1. (0001)-oriented RhSn surface (space group P-62m, hexagonal): r2SCAN surface formation energy 1.3 J/m²
2. (2 0 -1)-oriented BaYAlTiO6 surface (space group Pc, monoclinic): r2SCAN (remark: perhaps lowered by a distortion) surface formation energy 1.3 J/m²
3. (20-21)-oriented YAs surface (space group P-6m2, hexagonal): r2SCAN surface formation energy 1.0 J/m²
4. (1 1 2)-oriented TiNbO4 surface (space group P21212, orthorhombic): r2SCAN surface formation energy 1.0 J/m²
5. (11-21)-oriented Cr3C2N surface (space group P-62m, hexagonal), spin polarisation off: r2SCAN surface formation energy 3.5 J/m²
6. Pd3Si2 (space group P21/m), (010) surface: r2SCAN surface formation energy 1.3 J/m²
7. (1 0 0)-oriented GaHf2TaO8 surface (space group I-42m, tetragonal): r2SCAN surface formation energy 1.5 J/m²
8. (1 1 2)-oriented BaAu2Ga2 surface (space group I4/mmm, tetragonal): r²SCAN+rVV10 surface formation energy 0.9 J/m²
9. (10-17)-oriented RbAuZn2 surface (space group R3m, rhombohedral): r2SCAN surface formation energy 0.5 J/m²
10. (1 1 1)-oriented Sr3IrO6 surface (space group P21/c, monoclinic): r2SCAN surface formation energy 1.1 J/m²
11. ScV2MoC3H (space group C2/m), (100) surface: r2SCAN surface formation energy 1.6 J/m²
12. (1 0 1)-oriented Li6Mg2CdSi3Te12 surface (space group I-4, tetragonal): r2SCAN surface formation energy 0.4 J/m²
13. Ba3Al6Ge2O16 (space group P1), (010) surface: r2SCAN (remark: may be polar) surface formation energy 1.2 J/m²
14. Ba2SrIr2O9 (space group Cm), (20-1) surface: r2SCAN (remark: may be polar) surface formation energy 0.7 J/m²
15. (1 2 0)-oriented Tl2PtSe2 surface (space group Pbam, orthorhombic): r²SCAN+rVV10 surface formation energy 0.5 J/m²
16. FeInO3 (space group Pnma), (100) surface: r²SCAN+U surface formation energy 1.4 J/m²